Simulation summary

Within GGA-PBE, Ti3SeS2 in P-6m2 (-1% uniaxial strain along [0001]) is found to have a lattice parameter a of 3.327 angstrom, a unit-cell edge length c of 9.750 angstrom, a crystal density of 5.094 g cm⁻³, an average nearest-neighbour interatomic distance of 2.497 angstrom, a shortest S nearest-neighbour distance of 2.478 angstrom and a longest S–neighbour distance in the first coordination sphere of 2.490 angstrom.
Cs3TaNb2O9 in P4mm was studied in DFT-LDA, where its directionally averaged hole effective mass (harmonic mean) equals 1.548 m_0.
ordered Mg0.25Cd0.25Zn0.5S in P3m1, no. 156 ((0001) biaxial strain, ε = +1%) was studied in GGA-PBEsol, where its static dielectric constant equals 8.7.
Within GGA-PBEsol, Ni3Cu3Sn2 in R-3m, no. 166 (under 5 GPa) is found to have a density of states within about 0.2 eV of the Fermi energy of 0.421 states/eV per atom.
Ga3Al3As5Sb in P3m1, no. 156 was studied in r²SCAN, where its G_VRH equals 43.69 GPa, its E_VRH equals 108.5 GPa, its elastic constant C11 equals 135.8 GPa, its elastic constant C12 equals 41.27 GPa and its elastic constant C13 equals 32.82 GPa.
ordered ZnSn0.5Ge0.5N2 in Pc, no. 7 (under uniaxial strain of +1.5% in the [001] direction) was studied in HSE06@PBE, where its calculated minimum direct band gap equals 1.857 eV.
Within PBE+D3(BJ), MoCrS4 in P-6m2 is found to have a K_0 of 59 GPa.
KNbO3 in P4mm was studied in GGA-PBE, where its lowest zone-center optical phonon frequency (negative if imaginary) equals -122.5 cm⁻¹.
SnGeSi14 in P-42m (-1.5% uniaxial strain along [100]) was studied in PBE0@PBE, where its calculated E_gap equals 1.33 eV.
Within SCAN, Sr2RuSnO6 in C2/m (+2% biaxial strain in the (100) plane) is found to have a largest local spin magnetic moment μ_spin of 1.485 μ_B.
Within PBEsol+SOC, LiAlPBr in R3m is found to have a calculated E_gap of 0.00 eV.
Within GGA-PBE, HfNb3S8 in I-42m, no. 121 is found to have a crystal density of 5.145 g cm⁻³, an average nearest-neighbour interatomic distance of 2.479 angstrom, a lattice parameter a of 6.084 angstrom, a unit-cell edge length c of 12.44 angstrom and an average distance from the Nb site to its first coordination shell of 2.545 angstrom.
ordered VS1.5Se0.5 in P3m1, no. 156 was studied in PBE+D3(BJ), where its crystal density equals 4.536 g cm⁻³, its average nearest-neighbour interatomic distance equals 2.355 angstrom, its lattice parameter a equals 3.170 angstrom, its unit-cell edge length c equals 23.31 angstrom and its average distance from the V site to its 6 nearest neighbors equals 2.367 angstrom.
NaAlSi in P4/nmm, no. 129 ((001) biaxial strain, ε = +0.75%) was studied in DFT-LDA, where its lowest zone-center optical phonon frequency (negative if imaginary) equals 115.4 cm⁻¹.
Ba2H3NS6 in P-62m was studied in GGA-PBE, where its electron band mass equals 0.76 m_0.
InI in Pm-3m was studied in DFT-LDA, where its G_VRH equals 9.85 GPa, its E_VRH equals 26.39 GPa, its elastic constant C11 equals 41.48 GPa, its elastic constant C12 equals 20.53 GPa and its elastic constant C44 equals 9.45 GPa.